Simulation summary

| Compound | Case | Method | Remark | ¹⁷O QCC (C_Q) [MHz] |
|---|---|---|---|---|
| reduced-density amorphous InGaZnO4 (ρ = 4.75 g cm⁻³) | O atom (bonded to 3 In and 1 Zn; 2.86 Å from the defect) at an O vacancy holding one H (charge -1; as H on metal; the missing O was bonded to 2 In and 1 Ga; nearest metals Ga at 1.7 Å, In at 2.6 Å, Ga at 3.2 Å, Zn at 3.3 Å and In at 3.5 Å) | HSE06 on r2SCAN geometries | such values missed their lab check; a learned potential made the glass; it may ionize in a larger cell; metals trap two of the electrons, and in HSE06 such forms are almost never as stable as charge +1 | 2.46 |